Simulation summary

Formula & Space group & Functional & Centre of the most intense infrared absorption band [1/cm] & Infrared intensity I_IR of the strongest IR-active phonon [km/mol] & ΣI_IR [km/mol] & Largest ω_LO among the polar modes [1/cm] \\
\hline
Ba5(BO3)3(CN) & No. 20 & r2SCAN meta-GGA & 1186 & 3085 & 12125 & 2120 \\
ZnMnO(AsO4) & Pnma & r2SCAN+U and HSE06 & 518 & 830 & 5146 & 946 \\
SrFeRhO6 & No. 149 & r2SCAN+U and HSE06 & 490 & 5976 & 9602 & 668 \\
NaNb3O8 & No. 72 & r2SCAN meta-GGA & 521 & 3627 & 18537 & 863 \\
MgHf2O5 & Cmcm & r2SCAN meta-GGA & 555 & 1335 & 7153 & 799 \\
Cu2SiSeS2 & No. 44 & r2SCAN meta-GGA & 286 & 605 & 1548 & 571 \\
Mn5CrO8 & No. 12 & r2SCAN+U and HSE06 & 478 & 1410 & 9172 & 703 \\
NaScAs2O7 & No. 5 & r2SCAN meta-GGA & 851 & 1517 & 8128 & 974 \\
AgZn3InS5 & No. 1 & r2SCAN meta-GGA & 237 & 353 & 2633 & 352 \\
ScAuGe & F-43m & r2SCAN meta-GGA & 228 & 180 & 204 & 234 \\
Tb2CuGe4O12 & P-1 & r2SCAN and HSE06 & 758 & 2074 & 12158 & 902 \\
Rb3V2Br9 & No. 194 & r2SCAN+U+rVV10 and HSE06 & 276 & 839 & 1583 & 301 \\